Calculated properties

When the aqueous cleavage of the Si-O bond of Si(OSiH3)F2-OSiH3 (a cluster model of SiO2) by acid hydrolysis with H3O⁺ (no further explicit waters, etchant at 1 mol/L, associative path) is calculated with r2SCAN-D4/SMD//B3LYP-D4 (remark: this method missed its lab check; the change with temperature is unreliable; with so few waters the barrier may be far off), the per-bond log10 TST rate (rate in s⁻¹) for 1 M etchant at T = 80 °C is -3.9 and the per-bond log10 TST rate (rate in s⁻¹) for 1 M etchant at T = 160 °C is -2.0.

When the aqueous cleavage of the Si-O bond of Si(C(CH3)3)(OH)2-OSiH3 (a cluster model of a low-k film or a silane's monolayer) by water (helped by H3PO4) (1 M etchant, 3 more waters treated explicitly, associative channel) is calculated with LC-ωPBE-D3(BJ)/SMD//B3LYP-D4 (remark: this method missed its lab check; the change with temperature is unreliable), the per-bond log10 TST rate (rate in s⁻¹) for 1 M etchant at T = 80 °C is -6.1 and the per-bond log10 TST rate (rate in s⁻¹) for 1 M etchant at T = 160 °C is -4.6.

When the reaction of HCl with Ga(OH)$_2$(H$_2$O)–AsH$_2$ (model compound for GaAs) that cleaves the Ga–As linkage in aqueous solution (pathway with the new ligand coordinating to the metal first, 3 additional explicit waters, preformed etchant complex at 1 mol/L) is calculated with DLPNO-CCSD(T)/CBS//B3LYP-D4 plus ωB97M-V/SMD solvation (remark: this method missed its lab check; the change with temperature is unreliable; the metal has fewer neighbors than in many solids, so may react far more easily than its film; the metal may hold too few waters; ωB97M-V's barriers on metals are below measured ones), the base-10 logarithm of the per-bond Eyring rate in s⁻¹ at 80 °C and a pre-associated etchant concentration of 1 mol L⁻¹ is -0.3.

When Cd–Te oxidation by H$_2$O$_2$(aq) in CdTe modeled as the Cd(OH)(H$_2$O)$_2$-TeH cluster (3 extra explicit H2O, [etchant] = 1 M, multistep oxidation pathway) is calculated with LC-ωPBE-D3(BJ)/SMD//B3LYP-D4 (remark: this method missed its lab check; the change with temperature is unreliable; B3LYP-D4 and ωB97M-V disagree, so the saddle may be misplaced; the metal has fewer neighbors than in many solids, so may react far more easily than its film; the metal may hold too few waters; ωB97M-V's barriers on metals are below measured ones), the per-bond log10 TST rate (rate in s⁻¹) for 1 M etchant at T = 80 °C is -5.8.

We ran r2SCAN-D4/SMD//B3LYP-D4 on the rupture of the Si–N linkage upon H$_2$PO$_4$⁻ attack on Si(NH$_2$)F$_2$–N(SiH$_3$)$_2$ (a molecular model of silicon nitride) in aqueous media (1 M etchant, 3 more waters treated explicitly, associative channel) (remark: this method missed its lab check; the change with temperature is unreliable; rough, as its top isn't a saddle; ωB97M-V's Si-N barriers are far below those from measured etch rates) and found that its per-bond log10 TST rate (rate in s⁻¹) for 1 M etchant at T = 80 °C is 7.4 and its per-bond log10 TST rate (rate in s⁻¹) for 1 M etchant at T = 160 °C is 6.6.

We ran ωB97M-V/C-PCM//B3LYP-D4 on the aqueous cleavage of the Si-H bond of SiH(CH3)2-H (a cluster model of hydrogen-rich SiC or SiCO) by HF (3 additional explicit water molecules, 1 M etchant, direct pathway without adduct formation) (remark: this method missed its lab check; the change with temperature is unreliable) and found that its per-bond log10 TST rate (rate in s⁻¹) for 1 M etchant at T = 80 °C is -5.7.

We ran r2SCAN-D4/SMD//B3LYP-D4 on the oxidative attack of H$_2$SO$_5$ on the Si–Si bond of SiHF$_2$–SiH$_3$ (a cluster representing silicon) in water (3 more explicit waters, c(etchant) = 1 mol/L, etchant preassembled, oxidation in multiple steps) (remark: this method missed its lab check; the change with temperature is unreliable) and found that its base-10 logarithm of the per-bond Eyring rate in s⁻¹ at 80 °C and a pre-associated etchant concentration of 1 mol L⁻¹ is 5.7 and its base-10 logarithm of the per-bond Eyring rate in s⁻¹ at 130 °C and a pre-associated etchant concentration of 1 mol L⁻¹ is 5.5.

We ran ωB97M-V/C-PCM//B3LYP-D4 on the aqueous cleavage of the Si-N bond of Si(NH2)(OH)2-N(SiH3)2 (a cluster model of silicon nitride) by F⁻ with NH4⁺ (3 further explicit waters, etchant at 1 mol/L, its parts already together, associative path) (remark: this method missed its lab check; the change with temperature is unreliable; ωB97M-V's Si-N barriers are far below those from measured etch rates) and found that its base-10 logarithm of the per-bond Eyring rate in s⁻¹ at 80 °C and a pre-associated etchant concentration of 1 mol L⁻¹ is 2.6.